Ti3GeO8 [P3m1], under biaxial strain of -1% in the (11-20) plane / GGA-PBEsol / electron effective mass 1.33 m_0
ZrSn4S10 [P-3m1] / GLLB-SC / electron effective mass 0.61 m_0
ordered Si0.5Ge2.5N4 [Pm] / PBE+D3 / electron effective mass 0.28 m_0
Na2Si2O5 [Ccc2] / WC / electron effective mass 0.50 m_0